## perovskite CaHfO3
G0W0@r2SCAN, before the exciton results
calculated G₀W₀ quasiparticle gap (excitonic effects neglected): 6.88 eV

## Cs1 H3 Li2 O3 [P21/m, monoclinic]
G0W0@r2SCAN, before the exciton results
calculated G₀W₀ quasiparticle gap (excitonic effects neglected): 7.68 eV